Calculated properties

rhombohedral In₆MoO₁₂ (space group R-3, #148), (0001) face, against: water / DD-RSH-CAM, as a correction to r²SCAN / ionization energy (IE) calculated with the DD-RSH-CAM hybrid functional 8.59 eV / EA (DD-RSH-CAM) 4.07 eV
triclinic MgNbO₄ (space group P-1, #2), (010) face / DD-RSH-CAM, as a correction to r²SCAN+rVV10 / ionization energy (IE) calculated with the DD-RSH-CAM hybrid functional 7.63 eV / EA (DD-RSH-CAM) 1.39 eV
BaZn2O3 (space group Immm), (011) surface / DD-RSH-CAM, as a correction to r²SCAN (remark: about 1.4 eV more on a face of like energy) / ionization energy (IE) calculated with the DD-RSH-CAM hybrid functional 4.55 eV / EA (DD-RSH-CAM) 0.14 eV
trigonal BaZnO₂ (space group P3₁21, #152), (01-12) face / DD-RSH-CAM, as a correction to r²SCAN (remark: about 1.0 eV less on a face of like energy) / ionization energy (IE) calculated with the DD-RSH-CAM hybrid functional 6.85 eV / EA (DD-RSH-CAM) 1.40 eV
monoclinic ZnBeSi₂N₄ (space group Pc, #7), (010) face, atoms: as cut / DD-RSH-CAM, as a correction to r²SCAN+rVV10 / ionization energy (IE) calculated with the DD-RSH-CAM hybrid functional 7.42 eV / EA (DD-RSH-CAM) 0.56 eV
tetragonal Lu₂Be₂SiO₇ (space group P-42₁m, #113), (100) face / DD-RSH-CAM, as a correction to r²SCAN+rVV10 (remark: about 0.6 eV more on a face of like energy) / ionization energy (IE) calculated with the DD-RSH-CAM hybrid functional 8.50 eV / EA (DD-RSH-CAM) -0.03 eV
anti-Ruddlesden-Popper Ba₄Bi₂O, (100) face / DD-RSH-CAM, as a correction to r²SCAN (remark: the crystal distorts in a learned potential) / ionization energy (IE) calculated with the DD-RSH-CAM hybrid functional 2.95 eV / EA (DD-RSH-CAM) 1.82 eV
pyrochlore In₂Ge₂O₇, (211) face / DD-RSH-CAM, as a correction to r²SCAN+rVV10 (remark: a learned potential puts a cut that couldn't be used 0.15 J/m² lower) / ionization energy (IE) calculated with the DD-RSH-CAM hybrid functional 9.24 eV / EA (DD-RSH-CAM) 5.04 eV
tetragonal Zn₂SiS₄ (space group I-42m, #121), (112) face / DD-RSH-CAM, as a correction to r²SCAN (remark: from the mean of two faces 0.8 eV apart) / ionization energy (IE) calculated with the DD-RSH-CAM hybrid functional 8.45 eV / EA (DD-RSH-CAM) 3.61 eV
trigonal Mg₂ZnO₃ (space group P-3m1, #164), (10-12) face / DD-RSH-CAM, as a correction to r²SCAN+rVV10 / ionization energy (IE) calculated with the DD-RSH-CAM hybrid functional 7.07 eV / EA (DD-RSH-CAM) 0.29 eV